Computed values

Within rev-vdW-DF2, CH₂OH adsorbed on the (0001) face of ruthenium already covered with 1.9 cyclopentadienyl ligands per square nanometer (cell cross-section 1.59 nm^2) is found to have a minimum bond length from adsorbed-species carbon to surface ruthenium of 2.12 Å, a minimum bond length from adsorbed-species oxygen to surface ruthenium of 2.31 Å, a maximum C–H bond distance in the adsorbate of 1.13 Å, a length of the C–O bond in the adsorbed state of 1.47 Å and a length of the O–H bond in the adsorbed state of 0.99 Å.